Simulation summary

| crystal | symmetry | case | theory | remark | result |
|---|---|---|---|---|---|
| Mg2O7Zn5 | C2/m | Ga_Zn center (site 1 of 3), 1-in-15 replacement | PET-OMat-S+D3(BJ) (machine-learned potential) | - | substitution energy 0.20 eV |
| full-Heusler Co2GaV(110) surface | - | 6.0 Å thick film | DFT-PBEsol | - | density of states within about 0.2 eV of the Fermi level 1.011 states/eV per atom; spin polarisation near the Fermi level 1.34 % |
| AuCuGa2La | P4/nmm | - | DFT (LDA) | doubtful: it includes the strain energy of another functional's geometry | formation energy -0.58 eV per atom |
| Au2IrSc | P4/mmm | neutral Au_Ir center, cell size N_atoms = 32 | DFT-r2SCAN | - | density of states within about 0.4 eV of the Fermi level 0.282 states/eV per atom |
| D019 Co3Pt(0001) surface | P63/mmc | 6.1 Å thick film | DFT-r2SCAN | doubtful | density of states within about 0.2 eV of the Fermi level 0.507 states/eV per atom; spin polarisation near the Fermi level -65.95 % |
| Tl2VClF5 | I4mm | - | SCAN+rVV10 | doubtful: it includes the strain energy of another functional's geometry | formation energy -2.43 eV per atom |
| LaYCu2Si2 | P-3m1 | (11-20) surface, 8.3 Å film | MS-PBEl | doubtful: it includes the strain energy of another functional's geometry | surface energy 1.38 J/m² |
| Al3Ga4Sb7 | R3 | Cd_Ga center (site 2 of 2), 1-in-8 replacement | rev-vdW-DF2 | doubtful: it includes the strain energy of another functional's geometry | substitution energy 0.72 eV |
| SrCl4 | P-1 | - | DFT-PBEsol | - | bulk modulus 10 GPa |
| Pb4S4SeSn | Cm | - | PET-OMat-S (machine-learned potential) | - | formation energy -0.52 eV per atom |
| ordered Mg0.5Cd0.25Zn0.25Te | Amm2 | neutral v_Te center (next to 1 Cd, 2 Mg and 1 Zn), cell size N_atoms = 48 | HISS+SOC | - | computed widest gap near the Fermi level 2.394 eV; computed gap between filled and empty levels 2.394 eV |
| NNi3Pd | C2/m | - | DFT (LDA) | - | density of states within about 0.4 eV of the Fermi level 1.263 states/eV per atom |
| ordered InAs0.75Sb0.25 | P1 | neutral v_In center (site 5 of 5), cell size N_atoms = 32 | MS0 | - | computed gap between filled and empty levels 0.000 eV |
| Ca3Ni2Zn2Sb4 | P-3m1 | neutral Sb vacancy (4-fold site), 33-atom cell | DFT-r2SCAN | - | density of states within about 0.4 eV of the Fermi level 0.466 states/eV per atom |
| GeMg2PtSr | I4mm | - | PET-MAD-S 1.6 (machine-learned potential) | - | formation energy -0.71 eV per atom |
| HfO8Ti2W | - | thin film exposing the (100) face, film thickness ca. 10 Å, Miller indices {100} in the underlying tetragonal lattice, Se substitution at the outermost O positions | DFT-PBEsol | - | magnetic moment 0.17 μB per atom |
| Hf2AsP | R-3m | - | DFT-PBEsol | - | lowest optical phonon at the zone centre (negative if imaginary) 108.2 cm⁻¹ |
| Se4Ti3(010) surface | C2/m | 5.2 Å thick film | DFT-HSE06 | doubtful | electron affinity 4.54 eV |
| HfZrMoIr | F-43m | (110) surface, 4.6 Å film | DFT-HSE06 | doubtful: it includes the strain energy of another functional's geometry | surface energy 2.38 J/m² |
| CoCrFeGa(110) surface | F-43m | 4.0 Å thick film | vdW-DF | doubtful: it includes the strain energy of another functional's geometry | surface energy 1.71 J/m² |
| Al2C4W3Zr3 | P-3m1 | neutral C_Al center, cell size N_atoms = 48 | DFT-PBEsol | - | density of states within about 0.4 eV of the Fermi level 0.401 states/eV per atom |
| Ag2In5 | I4/mmm | Ge_In center (site 2 of 3), 1-in-25 replacement | HSE12 | - | density of states within about 0.4 eV of the Fermi level 0.326 states/eV per atom |
| WRu2Zn | Fm-3m | (110) surface, 6.4 Å film | vdW-DF3-opt1 | doubtful | density of states within about 0.2 eV of the Fermi level 0.915 states/eV per atom |
| Al2Au2Cu3 | - | thin film exposing the (001) face, thickness ≈ 13 Å, indices referred to the ordered cell, Ga substituted for the outermost Al | DFT-PBEsol | - | work function 4.44 eV |
| Pd3S2 | R32 | - | TASK | - | density of states within about 0.2 eV of the Fermi level 0.351 states/eV per atom |
| MgHf4N5 | - | (001) film, about 9 Å thick ({100} on the underlying cubic axes), with Zn for the outermost Mg | DFT-PBEsol | - | computed band gap 0.00 eV |
| Al6PAs3Sb2 | Pm | Sn substituting for Al (site 2 of 6), 4.17% Sn | DFT-HSE06 | - | computed widest gap near the Fermi level 1.345 eV; computed gap between filled and empty levels 0.000 eV |
| GeNi5 | - | thin film exposing the (100) face, about 11 Å thick, with platinum in place of the outermost nickel | DFT-HSE06 | - | computed band gap 0.00 eV |
| TiNb2WC2 | Pm | O substituting for C (next to 5 Nb and 1 Ti), 1 in 8 | DFT-HSE06 | - | density of states within about 0.4 eV of the Fermi level 0.297 states/eV per atom |
| Y3RhPd2In2Sn | Cm | neutral Rh-on-Pd antisite, 27-atom cell | DFT-r2SCAN | - | mean outward shift of the defect site's first shell of neighbours -0.034 Å; largest shift of a host atom 0.060 Å |
| SeSnTe(100) surface | C2/m | 5.8 Å thick film | DFT-HSE06 | doubtful | computed smallest direct gap 0.644 eV |
| Sc4PtAu3 | Pmmm | neutral Sc vacancy (next to 8 Au), 32-atom cell | DFT-HSE06 | - | density of states within about 0.4 eV of the Fermi level 0.500 states/eV per atom |